Task: estimate the mBJ result for Ba4GaTaO8 (barium gallium tantalum oxide) (Cmmm, orthorhombic).
Answer: electron effective mass 1.25 m_0